formula & space group & functional & average distance from the Ta site to its 6 nearest neighbors [Å] \\
\hline
WTa$_{3}$N$_{4}$ & P2/m, no. 10 & PBE & 2.233 \\
Ta2Mo2Se7Te & Pm & PBE+D3(BJ) & 2.633 \\
NbTaO4 & Cm & PBE+D3(BJ) & 2.067 \\
Li$_{5}$TaO$_{5}$ & C2/m, no. 12 & PBEsol & 1.987 \\
TaMo$_{3}$N$_{4}$ & C2/m, no. 12 & PBEsol & 2.176 \\
Li$_{3}$Co$_{2}$TaO$_{6}$ & C2/m, no. 12 & PBEsol & 2.006 \\
Ta$_{2}$WTiO$_{8}$ & Pm, no. 6 & PBE & 2.045 \\